Simulation summary

1. Ag6ZnGa2 [C2/m]: r2SCAN mean Bader charge (Ag) -0.13 e, mean Bader charge (Zn) 0.33 e, mean Bader charge (Ga) 0.23 e
2. V2SnC [R-3m]: r2SCAN states at the Fermi level 0.61 per eV per atom
3. Y2Pt4CuAl3 [P-4m2]: r2SCAN width of hyperbolic range 0.00 eV, mean interband ε2 from 800 to 2500 nm 43
4. KC6OF5·2H2O [C2/c]: r²SCAN+rVV10 formation energy -1.06 eV/atom
5. monoclinic Ba2Pt6InSi [C2/m, No. 12]: r2SCAN permittivity at 633 nm (ε1) 4.6, permittivity at 633 nm (ε2) 20
6. cubic ScTiCoRu [F-43m, No. 216]: r2SCAN interband ε2 (3 eV) 24, interband ε2 (5 eV) 14
7. orthorhombic SrLaIr2Ge4 [Amm2, No. 38]: r2SCAN mean Bader basin volume (Sr) 18.2 Å³, mean Bader basin volume (La) 22.1 Å³, mean Bader basin volume (Ir) 23.8 Å³, mean Bader basin volume (Ge) 20.2 Å³
8. InAlSn [F-43m]: r2SCAN volume 25.9 Å³/atom